Calculated properties

tetragonal HgS4SiTl2 (space group I-42m, #121) | r2SCAN+rVV10 | enthalpy of formation -0.56 eV/atom
tetragonal BiIn2Sb (space group P-4m2, #115) | r2SCAN+rVV10 | DOS at the Fermi level 0.005 per eV per atom